Formula  System  Method  Remark  QCC C_Q for In-115 [MHz]
amorphous InGaZnO4 of low density (5.24 g/cm³)  In atom (bonded to 6 O; 2.69 Å from the defect) at an O vacancy (charge +2; the missing O was bonded to 1 In and 2 Ga; nearest metals Ga at 1.9 Å, Ga at 2.2 Å, In at 2.7 Å, Ga at 3.2 Å and Zn at 3.5 Å)  HSE06 on r2SCAN geometries  such values missed their lab check, which had only other elements; a learned potential made the glass  332